Crystal  Space group  Functional  Mean atomic volume [A^3/atom]
Bi₂Ga₂Te₅  P-3m1, #164  rev-vdW-DF2  31